formula	space group	case	theory	remark	formation energy [eV per atom]
Li2Be2CS	P4mm	-	LDA	-	-0.51
Ca2 Ir2 O5	P4/mmm	-	MACE-MPA-0 (machine-learned potential)	-	-1.52
K2 Nb1 O6 Ta1	Amm2	-	revPBE	-	-2.42
GaAsP2Se6	P21	-	SCAN	doubtful: it includes the strain energy of another functional's geometry	-0.08
Bi1 Mg1 Rb1	P4/nmm	-	revTPSS	-	-0.48
Ir1 Pt1 Si2	Pmn2₁	-	LAK	doubtful: it includes the strain energy of another functional's geometry	-0.71
SrMnCoAs2	I-4m2	-	MACE-MPA-0 (machine-learned potential)	-	-0.61
Sc2GaAlO6	Cm	-	PBE	-	-2.86
Hg4S3Te	I-42m	Fmm2 order	SevenNet-l3i5 (machine-learned potential)	-	-0.12
S1 Sb1 Zn1	Pnma	-	LDA	-	-0.33
Sb1 Se4 V1	P6̄m2	-	LDA	doubtful: it includes the strain energy of another functional's geometry	-0.27
CdZnSiTe4	Aem2	-	PET-OMat-S (machine-learned potential)	-	-0.28
S2 Se2 Sn1 W1	P3m1	-	LDA	doubtful: it includes the strain energy of another functional's geometry	-0.36
Al1 Bi1 Mn2	Pmn2₁	-	PBEsol	doubtful: it includes the strain energy of another functional's geometry	0.25
C2 Nb1 Ta1	P4/mmm	-	r2SCAN	-	-0.71
In1 N6 Sc5	Cmmm	-	r2SCAN	-	-1.81